Simulation summary

transition-state theory on r²SCAN+rVV10 run on adsorbate-free Re(0001), reaction N2H4 → NHNH2* + H* (dissociative adsorption), slab model with a 1.05 nm² lateral cell (remark: this method missed its lab check on barriers) finished: log10 k_ads→TS (k in s⁻¹) at 100 °C = 4.5, log10 k_ads→TS (k in s⁻¹) at 200 °C = 6.3, log10 k_ads→TS (k in s⁻¹) at 300 °C = 7.6, log10 k_ads→TS (k in s⁻¹) at 400 °C = 8.4
r²SCAN+rVV10 run on OH-terminated α-cristobalite SiO2(101) with 4.9 single Si-OH groups per nm², band of the rock of CH3 bonded to N (the 2nd highest in wavenumber of 3 such; 3 modes per cell) at the reacting site after the step La-O-H* + Hf(NMe2)4 → La-O-Hf(NMe2)3* + HNMe2 (earlier: LaCp3 binds at O-H and loses Cp as CpH, then H2O replaces the grafted group's Cp with OH, releasing CpH (twice)), computational cell 1.6 nm² in area (remark: such values missed their lab check in r2SCAN+rVV10; other bonds also changed, which the equation doesn't show; the product may have lower forms) finished: harmonic band position averaged over modes with intensities as weights = 1152 cm⁻¹, harmonic frequency with H replaced by D = 927 cm⁻¹
PBEsol ΔSCF on HSE06 geometries run on SiO2 on Si0.75Ge0.25(001) strained to Si, Ge atom (bonded to 4 Si at 2.39 to 2.54 Å; 2.3 Å from the defect's centre; 0.5 Å into the Si0.75Ge0.25 from the interface) at a Ge vacancy (charge -1; spin moment 1 μB; 2.1 Å into the Si0.75Ge0.25 from the interface) in a stack (remark: atoms' shifts narrowly missed their lab check; one small model of the interface; the alloy is an ordered stand-in) finished: initial-state (IS) core-level shift ΔE_IS of Ge 2p, with the mean binding energy inside the defect-free Si0.75Ge0.25 taken as zero = -0.55 eV, Ge 2p CLS, final-state term (zero at the mean line inside defect-free Si0.75Ge0.25) = 0.14 eV
HSE06 on r²SCAN geometries run on amorphous In-Ga-Zn oxide (In:Ga:Zn = 1:3:6), O atom (bonded to 1 Ga and 3 Zn; 3.34 Å from the defect) at an O vacancy (charge +2; the missing O was bonded to 1 Ga and 3 Zn; nearest metals Ga at 2.0 Å, Zn at 2.1 Å, Zn at 2.7 Å, Zn at 2.8 Å and Ga at 3.4 Å) (remark: such values missed their lab check; a learned potential made the glass) finished: NQCC C_Q for ¹⁷O = 2.46 MHz
r²SCAN+rVV10 run on one Zr atom on a free-standing octahedral (1T) ZrS2 monolayer missing one S atom from the upper face and a nearest S atom from the lower face (remark: not checked against measurements; the empty opening is metastable; assumes that the spin changes freely) finished: energy barrier for passing through the monolayer from the landing site = 1.93 eV, barrier to cross the sheet from its most stable binding site = 2.34 eV
DFT (r2SCAN) run on interstitial H in amorphous In-Ga-Mg-O with an In:Ga:Mg atomic ratio of 1:1:1, sample-averaged value (remark: a learned potential made the glass; the activation energy is too high, to judge by measurements on In-Ga-Zn oxides) finished: migration energy for long-range transport measured from the global-minimum site, charge state +1 = 1.44 eV
LAK on r²SCAN geometries run on a-GaZnO (Ga:Zn = 1:1), O atom (neighbours Ga at 1.87 Å (which has 3 O), Ga at 1.88 Å (4 O), Zn at 1.90 Å (3 O); 2.89 Å from the defect) at an O vacancy holding one H (charge 0; as H on metal; the missing O was bonded to 2 Ga and 2 Zn; nearest metals Zn at 1.8 Å, Ga at 2.1 Å, Zn at 2.6 Å, Ga at 2.8 Å and Zn at 3.1 Å) (remark: not checked against measurements; a learned potential made the glass; it may ionize in a larger cell; this form is never the stable one in HSE06) finished: isotropic ¹⁷O hyperfine constant a_iso = -146 MHz, smallest-magnitude principal value of the ¹⁷O hyperfine tensor = -140 MHz, intermediate-magnitude ¹⁷O A-tensor principal component = -140 MHz, ¹⁷O hyperfine coupling A_zz (largest-magnitude principal value) = -157 MHz
HISS run on zinc-blende GaAs (space group F-43m), Os on Ga's site, net spin 0 μB at charge +1 and 1 μB at charge 0 finished: mass-weighted structural difference ΔQ = (Σ m_i ΔR_i²)^½ between charge states +1 and 0 = 2.56 amu^½ Å, largest atom displacement on changing charge state, +1/0 = 0.13 angstrom